Computed values

According to MACE-MPA-0+D3(BJ) (machine-learned potential), Ga6NP3As2 in Pm has a heat of formation of -0.32 eV per atom.
According to PET-OMat-S (machine-learned potential), the Co-Ni-Pt compound CoNiPt<sub>2</sub> in Pmm2, No. 25 has a VRH shear modulus G of 93.42 GPa, a modulus of elasticity (Hill average) of 240.0 GPa, a largest normal-mode wavenumber at the simulation cell's Brillouin-zone center of 227.0 cm-1, a relative energy vs. the Pmmm ordering with 17% heteroatomic pairs of -2.508 meV per atom, a ν<sub>VRH</sub> of 0.284 and a longitudinal wave speed c<sub>L</sub> in a polycrystal of 4.436 km s⁻¹.